Simulation summary

cation–anion co-doped tetragonal Hf0.5Zr0.5O2 (P42/nmc) with Y on 3.12% of cation sites and H on 1.56% of anion sites, 0 GPa, Zr16Hf15YO63H quasirandom supercell, single configuration / DFT (LDA) (remark: not checked against measurements) / calculated band gap Eg (counting any defect levels): 4.0 eV